First-principles data

When the initial uptake of tricarbonyl(2,3-dimethylbutadiene)ruthenium after the inhibitor trimethoxy(propyl)silane (100 Pa; a layer with a one-molecule gap in each cell wherever it stays) on pristine TiN(100) compared to amorphous Si3N4 bearing NH2 (4.3 nm⁻²) and NH (4.3 nm⁻²) (precursor at 10 Pa) is calculated with transition-state theory on optB88-vdW//r2SCAN+rVV10 (no better than guessing on published processes) (remark: r2SCAN+rVV10 missed its lab check on sticking probabilities; first steps on ideal surfaces, not a film's selectivity; one patch of a glass that a learned potential made; the slab has a lower form; this approach missed its lab check on selectivity), the log10(rate on TiN(100) / rate on Si3N4) at 250 °C is 12.3 and the log10(rate on TiN(100) / rate on Si3N4) at 350 °C is 10.6.

When extra O atom at an interstitial site near the amorphous Al2O3/amorphous InGa3Zn2O8 interface (0.9 Å into the amorphous InGa3Zn2O8 from interface 2, bonded to 1 Al + 1 In + 1 O at charge +2, bonded to 1 Ga + 1 In + 1 Zn at charge -2) is calculated with DFT (r2SCAN) (remark: one site in one model; includes a wider rearrangement of the stack; the defect moves or rebonds away from this site; not converged with the cell's size; its depth differs with its charge; the same calculation in HSE06 missed its lab check), the effective U for charge state 0 is 0.81 eV and the effective U for charge state -1 is -0.25 eV.

We ran HSE06 on r2SCAN+rVV10 geometries on bilayer MoSe2 (bottom)/MoSSe (top, Se-Mo-S going up) with stacking sequence AbA BaB (sites lettered from the bottom, anions in capitals, strained to a common lattice) (remark: not checked against measurements) and found that its theoretical band gap is 1.70 eV.

We ran r2SCAN+rVV10 on an I atom (bonded to 3 Ru of the surface) of reacted HI (split into I (on Ru) and H (on Ru)) on 0.25 ML O(hcp)/Ru(0001)-(2×2) (coverage 0.99 per nm²) (remark: other products may be lower) and found that its adsorbate–substrate bond distance d(I–Ru) is 2.74 Å and its height relative to the topmost heavy atom of the surface before adsorption is 1.2 Å.

When (Zn, Zr)-codoped w-GaN with Zn on 12.5% and Zr on 12.5% of cation sites (stress-free, one quasi-random Ga36Zn6Zr6N48 cell, lowest unconstrained path found for polarization reversal in 48 formula units) is calculated with r2SCAN+rVV10 (remark: not checked against measurements), the ΔE_sw (switching barrier) is 92.2 meV per formula unit.

When Y-doped rutile TiO2 with 2 Y replacing Ti and 1 O vacancy per 24 formula units (lowest arrangement found, stress-free, space group P1, the ideal rutile cell's axes a ≤ b) is calculated with DFT-LDA (remark: not checked against measurements; the rutile cell can't hold a distortion that may lower it; undoped rutile TiO2 comes out much too soft; includes local shifts around the defects), the average a-axis polar displacement of titanium atoms is 0.017 Å, the mean polar displacement Δ_Ti along b is 0.027 Å and the mean Ti polar displacement along the c axis is 0.000 Å.

When a 6-atom Ir cluster on a free monolayer of MoS2, with one top S in 16 missing (lowest form found, unreacted with the surface) is calculated with DFT (PBEsol) (remark: the same calculation in r2SCAN+rVV10 missed its lab check; each separated part has a vacancy of its own), the energy released per atom when isolated adatoms aggregate into the cluster (positive if exothermic) is -0.02 eV, the dissociation energy into adsorbed 4-atom and 2-atom clusters is -0.55 eV and the dissociation energy into adsorbed 3-atom and 3-atom clusters is -0.65 eV.

We ran LAK on r2SCAN geometries on an In atom (bonded to 6 O; 2.43 Å from the defect) at an O vacancy (charge 0; the missing O was bonded to 1 In and 3 Ga; nearest metals Ga at 1.4 Å, Ga at 1.5 Å, Ga at 2.4 Å, In at 2.4 Å and Ga at 3.2 Å) in amorphous In-Ga-Zn oxide (In:Ga:Zn = 1:3:2) (remark: such values missed their lab check, which had only other elements; a learned potential made the glass) and found that its C_Q (e²qQ/h) of ¹¹⁵In is -185 MHz.

When an O atom (bonded to 2 Ga and 2 Zn; 2.69 Å from the defect) at an O vacancy holding two H (charge 0; as two H on metals; the missing O was bonded to 2 In, 1 Ga and 1 Zn; nearest metals Ga at 2.1 Å, In at 2.2 Å, Zn at 2.3 Å, In at 2.5 Å and Zn at 3.2 Å) in glassy InGaZnO4 is calculated with LAK on r2SCAN geometries (remark: such values missed their lab check; a learned potential made the glass), the ¹⁷O C_Q is 2.71 MHz.

When Mo ad-cluster of 4 atoms on Ir(111) (lowest heaped or upright form) is calculated with r2SCAN+rVV10, the minimum Mo–Mo distance within the cluster is 2.41 Å, the shortest distance to a surface Ir atom is 2.48 Å, the Σq_Bader over the cluster atoms is 1.96 e, the net Hirshfeld spin moment of the cluster is 0.0 μ_B and the cluster adhesion energy referenced to the unrelaxed gas-phase cluster in its supported shape (positive means bound) is 13.25 eV.

When interstitial H at the Σ3 (112)[1-10] symmetric tilt grain boundary in L12 Al3Sc (one solute atom per 1.64 nm²) is calculated with DFT (PBEsol) (remark: not checked against measurements), the segregation energy for the energetically preferred site, interstitial solute in bulk Al3Sc as reference (negative = stable segregation) is -0.69 eV.

When the band of the bend of SiH bonded to three C (mixed with the motion of the slab's own bonds; skeletal bend at C bonded to four Si; the 2nd highest in wavenumber of 3 such; 8 modes per cell) at the reacting site after the step SiH4(g) → SiH3* + H* (at two bonded surface atoms (bare Si and bare C)) on SiC(11-20) (4H polytype, otherwise H-capped) (1.1 nm² cell) is calculated with r2SCAN+rVV10 (remark: the product may have lower forms; less sure, as it couples to atoms that were held), the intensity-weighted harmonic frequency ΣI_iω_i/ΣI_i is 814 1/cm and the harmonic freq. (deuterated, H → D) is 664 1/cm.